MnO(OH) (P1) was studied in PBE+U (remark: the magnetic order is undecided), where its total magnetic moment per atom equals 1.00 Bohr magnetons per atom.
Within r2SCAN+rVV10, Cd$_{3}$GaSb$_{3}$ (Pnma, no. 62) is found to have a total magnetic moment per atom of 0.00 Bohr magnetons per atom.
Within r2SCAN+U+rVV10, KCr(C$_{2}$O$_{4}$)$_{2}$·2H$_{2}$O (C2/m, no. 12) (remark: the magnetic order is undecided) is found to have a total magnetic moment per atom of 0.00 Bohr magnetons per atom.
Cu$_{2}$NiMn$_{3}$O$_{8}$ (R$\bar{3}$m, no. 166) was studied in DFT-r2SCAN, where its total magnetic moment per atom equals 0.50 Bohr magnetons per atom. In experiments on CuNi0.5Mn1.5O4 (alloy, spinel), the saturation moment per atom is 0.45 μB (4.2 K).